Computed values

Task: estimate the PW6B95-D3(BJ)//ωB97X-D3(BJ) result for the gas-phase reaction SiH(CH₃)(OCH₃)₂ + CH₃OH → SiH(OCH₃)₃ + CH₄.
Answer: reaction enthalpy ΔHr (298 K) -116.5 kJ mol⁻¹

Task: estimate the r²SCAN-D4//ωB97X-D3(BJ) result for the gas-phase reaction Hf(CH₃O)₃F + CH₃OH → Hf(CH₃O)₄ + HF (remark: the same calculation in ωB97M-V missed its lab check on transition metals' reaction enthalpies).
Answer: reaction enthalpy ΔHr (298 K) 51.2 kJ mol⁻¹

Q: What does ωB97M-V//ωB97X-D3(BJ) give for the gas-phase insertion SiH(N(CH3)2)3 + SiCl2 → CH3N(CH3)Si(N(CH3)2)(SiHCl2)N(CH3)CH3?
A: The reaction enthalpy ΔHr (298 K) is -133.7 kJ mol⁻¹, the Gibbs free energy of the products relative to the reactants at 100 °C and 1 bar is -68.3 kJ mol⁻¹, the Gibbs free energy of the products relative to the reactants at 200 °C and 1 bar is -49.9 kJ mol⁻¹, the Gibbs free energy of the products relative to the reactants at 300 °C and 1 bar is -31.6 kJ mol⁻¹ and the Gibbs free energy of the products relative to the reactants at 400 °C and 1 bar is -13.4 kJ mol⁻¹.

Q: What does ωB97M-V//ωB97X-D3(BJ) give for the gas-phase silylation Ti(CH3)2Cp2 + Si2H6 → Ti(SiH3)(CH3)Cp2 + SiH3CH3 (remark: not checked against measurements)?
A: The reaction enthalpy ΔHr (298 K) is -65.7 kJ mol⁻¹, the Gibbs free energy of the products relative to the reactants at 100 °C and 1 bar is -63.9 kJ mol⁻¹, the Gibbs free energy of the products relative to the reactants at 200 °C and 1 bar is -63.2 kJ mol⁻¹, the Gibbs free energy of the products relative to the reactants at 300 °C and 1 bar is -62.4 kJ mol⁻¹ and the Gibbs free energy of the products relative to the reactants at 400 °C and 1 bar is -61.6 kJ mol⁻¹.

Q: What does r²SCAN-D4//ωB97X-D3(BJ) give for the gas-phase ligand exchange RhCl(CO)2 + Ga(CH3)3 → Rh(CH3)(CO)2 + Ga(CH3)2Cl (remark: not checked against measurements)?
A: The reaction enthalpy ΔHr (298 K) is -11.7 kJ mol⁻¹.

Task: estimate the PBE0-D3(BJ)//ωB97X-D3(BJ) result for the gas-phase ligand exchange TaH2F3 + SiH4 → TaH3F2 + SiH3F (remark: not checked against measurements).
Answer: reaction enthalpy ΔHr (298 K) 46.2 kJ mol⁻¹

Q: What does ωB97M-V//ωB97X-D3(BJ) give for the insertion reaction GeH₄ + SiHCl → GeH₃SiH₂Cl in the gas phase?
A: The reaction enthalpy ΔHr (298 K) is -189.6 kJ mol⁻¹, the Gibbs free energy of the products relative to the reactants at 100 °C and 1 bar is -138.4 kJ mol⁻¹, the Gibbs free energy of the products relative to the reactants at 200 °C and 1 bar is -124.6 kJ mol⁻¹, the Gibbs free energy of the products relative to the reactants at 300 °C and 1 bar is -110.9 kJ mol⁻¹ and the Gibbs free energy of the products relative to the reactants at 400 °C and 1 bar is -97.3 kJ mol⁻¹.

Q: What does r²SCAN-D4//ωB97X-D3(BJ) give for the gas-phase ligand exchange Co(acac)2 + Si2H6 → CoH(acac) + CH3C(O)CHC(CH3)OSiH2SiH3 (acac: acetylacetonate) (remark: not checked against measurements)?
A: The reaction enthalpy ΔHr (298 K) is 163.6 kJ mol⁻¹.

Q: What does CCSD(T)//ωB97X-D3(BJ) give for the gas-phase ligand-exchange reaction Ga(C₂H₅)₃ + In(CH₃)₃ → Ga(C₂H₅)₂(CH₃) + In(C₂H₅)(CH₃)₂ (remark: not checked against measurements)?
A: The reaction enthalpy ΔHr (298 K) is 0.8 kJ mol⁻¹.

Q: What does ωB97M-V//ωB97X-D3(BJ) give for the gas-phase reaction MoOCl4 + SiF(OH)(OSiH3)2 → Mo(OSiF(OSiH3)2)(OH)Cl4 (second reactant: a molecular model of a silanol beside a fluoride; surface modeled: silica) (remark: not checked against measurements)?
A: The reaction enthalpy ΔHr (298 K) is 34.4 kJ mol⁻¹, the Gibbs free energy of the products relative to the reactants at 100 °C and 1 bar is 113.2 kJ mol⁻¹, the Gibbs free energy of the products relative to the reactants at 200 °C and 1 bar is 134.1 kJ mol⁻¹, the Gibbs free energy of the products relative to the reactants at 300 °C and 1 bar is 154.8 kJ mol⁻¹ and the Gibbs free energy of the products relative to the reactants at 400 °C and 1 bar is 175.3 kJ mol⁻¹.

Task: estimate the PW6B95-D3(BJ)//ωB97X-D3(BJ) result for the gas-phase abstraction SiH2Cl2 + GeH3 → SiH2Cl + GeH3Cl.
Answer: reaction enthalpy ΔHr (298 K) 50.0 kJ mol⁻¹

Task: estimate the r²SCAN-D4//ωB97X-D3(BJ) result for the gas-phase abstraction reaction between Rh(Me-amd)(CO)₂ and chlorine atoms producing Rh(CH₃NC(CH₂)NCH₃)(CO)₂ plus HCl (Me-amd: N,N'-dimethylacetamidinate) (remark: the same calculation in ωB97M-V missed its lab check on transition metals' reaction enthalpies).
Answer: reaction enthalpy ΔHr (298 K) -50.4 kJ mol⁻¹

Task: estimate the ωB97M-V//ωB97X-D3(BJ) result for the gas-phase reaction Ir(Me-amd)(CO)₂ + H₂O → IrH(Me-amd)(OH)(CO)₂ (Me-amd: N,N'-dimethylacetamidinate) (remark: this method missed its lab check on transition metals' reaction enthalpies).
Answer: reaction enthalpy ΔHr (298 K) 18.5 kJ mol⁻¹, Gibbs free energy of the products relative to the reactants at 100 °C and 1 bar 78.3 kJ mol⁻¹, Gibbs free energy of the products relative to the reactants at 200 °C and 1 bar 93.7 kJ mol⁻¹, Gibbs free energy of the products relative to the reactants at 300 °C and 1 bar 108.7 kJ mol⁻¹ and Gibbs free energy of the products relative to the reactants at 400 °C and 1 bar 123.5 kJ mol⁻¹

Task: estimate the CCSD(T)//ωB97X-D3(BJ) result for the gas-phase ligand-exchange reaction HfF₄ + SiCl(CH₃)₃ → HfClF₃ + SiF(CH₃)₃ (remark: not checked against measurements).
Answer: reaction enthalpy ΔHr (298 K) -20.5 kJ mol⁻¹

Task: estimate the CCSD(T)//ωB97X-D3(BJ) result for the gas-phase ligand exchange ZrHF3 + BH3 → ZrH2F2 + BH2F (remark: not checked against measurements).
Answer: reaction enthalpy ΔHr (298 K) 86.6 kJ mol⁻¹

Task: estimate the PW6B95-D3(BJ)//ωB97X-D3(BJ) result for the gas-phase oxidative addition RhCp(CO) + H2S → RhHCp(SH)(CO) (remark: the same calculation in ωB97M-V missed its lab check on transition metals' reaction enthalpies).
Answer: reaction enthalpy ΔHr (298 K) -141.8 kJ mol⁻¹